Simulation summary

compound & space group & system & method & result \\
\hline
rhombohedral Cl2 Li5 N1 & R$\bar{3}$m & +1.5% uniaxial strain along [1-100] & PBEsol+D3(BJ) & strain energy E$_{s}$ 0.621 meV per atom; uniaxial normal stress (compression negative) 1.281 GPa \\
cubic Al1 Li3 Sr1 Te4 & P$\bar{4}$3m & +1% biaxial strain in the (001) plane & PET-OMat-S (machine-learned potential) & strain energy E$_{s}$ 0.934 meV per atom; average of the two in-plane principal stresses (tension taken as positive) 0.469 GPa \\
rhombohedral Ag1 Al2 Cu4 Ni1 & R3m & -0.8% uniaxial strain along [11-20] & PET-OMat-S (machine-learned potential) & strain energy E$_{s}$ 0.102 meV per atom; uniaxial normal stress (compression negative) -0.279 GPa \\
HfTaAl3C4 & P-6m2 & +0.8% uniaxial strain along [1-100] & SevenNet-l3i5 (machine-learned potential) & strain energy E$_{s}$ 0.598 meV per atom; uniaxial normal stress (compression negative) 2.094 GPa \\
double perovskite Sr$_{2}$MgWO$_{6}$ & I4/m & +1.6% uniaxial strain along [001] & PET-OMat-S (machine-learned potential) & strain energy E$_{s}$ 1.628 meV per atom; uniaxial normal stress (compression negative) 2.502 GPa \\
orthorhombic Al1 N4 Sc3 & Cmmm & +2% uniaxial strain along [001], other dimensions held & CHGNet 0.3.0 (machine-learned potential) & strain energy E$_{s}$ 3.800 meV per atom; uniaxial normal stress (compression negative) 5.700 GPa \\
monoclinic Mo1 S4 Se4 W3 & Cm & +1.5% shear strain between [001] and [010] & PET-OMat-S+D3(BJ) (machine-learned potential) & strain energy E$_{s}$ 1.046 meV per atom; τ$_{shear}$ 1.191 GPa \\
vacancy-ordered double perovskite K$_{2}$TiCl$_{6}$ & - & +1.6% uniaxial strain along [110] & DFT-PBEsol & strain energy E$_{s}$ 0.256 meV per atom; uniaxial normal stress (compression negative) 0.296 GPa \\
SnGeS4 & P2/m & +6.75% shear strain between [010] and [001] & PET-OMat-S+D3(BJ) (machine-learned potential) & strain energy E$_{s}$ 14.37 meV per atom; τ$_{shear}$ 3.220 GPa \\
CdI2-type SnSe$_{2}$ & - & -2.25% uniaxial strain along [1-100], other dimensions held & PBE+D3(BJ) & strain energy E$_{s}$ 4.393 meV per atom; uniaxial normal stress (compression negative) -2.469 GPa \\
trigonal As2 Ga3 N1 & P3m1 & -1% uniaxial strain along [0001] & MACE-MPA-0 (machine-learned potential) & strain energy E$_{s}$ 0.723 meV per atom; uniaxial normal stress (compression negative) -1.191 GPa \\
arsenopyrite FeAsS & - & -0.75% biaxial strain in the (001) plane & DFT-r2SCAN & strain energy E$_{s}$ 2.058 meV per atom; average of the two in-plane principal stresses (tension taken as positive) -3.108 GPa \\